First-principles data

compound, space group, functional, volume per atom [Å3/atom]
BaSr5TiRu3TaO18, R3, r2SCAN, 12.9